First-principles data

When an O atom (neighbours Zn at 2.02 Å (which has 5 O), Zn at 2.06 Å (4 O), In at 2.17 Å (5 O), In at 2.22 Å (6 O)) in amorphous InGaZnO4 of low density (5.53 g/cm³) (defect-free, quenched sample 6, 1 eV broadening, energy scale calibrated to ZnO's measured peak) is calculated with r2SCAN with a full core hole (remark: such values missed their lab check; a learned potential made the glass), the onset of the O K-edge absorption (where the cross-section reaches 0.25 Mb) is 531.82 eV, the centroid of the O K-edge absorption (over 528 to 548 eV) is 538.10 eV, the peak energy of the O K-edge absorption (1st of 3 peaks) is 534.4 eV, the peak energy of the O K-edge absorption (2nd of 3 peaks) is 538.2 eV and the peak energy of the O K-edge absorption (3rd of 3 peaks) is 541.8 eV.
When an O atom (neighbours Ga at 1.81 Å (which has 4 O), Ga at 1.89 Å (6 O), In at 2.03 Å (5 O); 2.52 Å from the defect) at an O vacancy (charge 0; the missing O was bonded to 2 In and 2 Ga; nearest metals Ga at 1.8 Å, In at 1.8 Å, Ga at 2.2 Å, In at 2.8 Å and Ga at 3.5 Å) in amorphous indium-gallium oxide (1:2 In:Ga) (spectrum broadened by 1 eV, photon energies calibrated using the experimental ZnO peak) is calculated with r2SCAN with a full core hole (remark: such values missed their lab check; a learned potential made the glass; includes a lasting rearrangement of the glass), the onset of the O K-edge absorption (where the cross-section reaches 0.25 Mb) is 532.10 eV, the centroid of the O K-edge absorption (over 528 to 548 eV) is 539.16 eV, the peak energy of the O K-edge absorption (1st of 2 peaks) is 534.4 eV and the peak energy of the O K-edge absorption (2nd of 2 peaks) is 538.8 eV.
We ran r2SCAN with a full core hole on an O atom (neighbours Ga at 1.78 Å (which has 4 O), Ga at 1.79 Å (4 O)) in amorphous gallium-zinc oxide (2:1 Ga:Zn) (no defects, quench #4, broadening = 1 eV, energy calibrated to expt. ZnO peak) (remark: such values missed their lab check; a learned potential made the glass) and found that its onset of the O K-edge absorption (where the cross-section reaches 0.25 Mb) is 531.70 eV, its centroid of the O K-edge absorption (over 528 to 548 eV) is 538.57 eV, its peak energy of the O K-edge absorption (1st of 4 peaks) is 534.2 eV, its peak energy of the O K-edge absorption (2nd of 4 peaks) is 537.0 eV, its peak energy of the O K-edge absorption (3rd of 4 peaks) is 541.2 eV and its peak energy of the O K-edge absorption (4th of 4 peaks) is 545.0 eV.